Simulation summary

Bi$_2$AcLi$_2$Na (P-3m1, #164), at 300 kelvin by r²SCAN+rVV10 => grain-interior phonon thermal conductivity parallel to a at 100 nm grain size 3.0 W m-1 K-1, lattice contribution to the thermal conductivity along b within one grain of size 100 nm 3.0 W m-1 K-1, lattice contribution to the thermal conductivity along c within one grain of size 100 nm 1.8 W m-1 K-1
CaSi2B2O8 (Pnma), at 300 K by r2SCAN => grain-interior phonon thermal conductivity parallel to a at 100 nm grain size 4.6 W m-1 K-1, lattice contribution to the thermal conductivity along b within one grain of size 100 nm 5.1 W m-1 K-1, lattice contribution to the thermal conductivity along c within one grain of size 100 nm 4.5 W m-1 K-1
W$_2$Gd$_2$O$_9$ (P-1, #2), at 600 kelvin by r2SCAN => grain-interior phonon thermal conductivity parallel to a at 100 nm grain size 1.5 W m-1 K-1, lattice contribution to the thermal conductivity along b within one grain of size 100 nm 1.5 W m-1 K-1, lattice contribution to the thermal conductivity along c within one grain of size 100 nm 1.4 W m-1 K-1
beta-ZrNCl, at 300 kelvin by r²SCAN+rVV10 => grain-interior phonon thermal conductivity parallel to a at 100 nm grain size 13 W m-1 K-1, lattice contribution to the thermal conductivity along b within one grain of size 100 nm 13 W m-1 K-1, lattice contribution to the thermal conductivity along c within one grain of size 100 nm 0.84 W m-1 K-1